First-principles data

LiNbO3 [Pm], N dopant on an O site (NO) (2-fold site), 1-in-18 replacement / N12 (remark: doubtful: it includes the strain energy of another functional's geometry) / ΔE_sub: 5.42 eV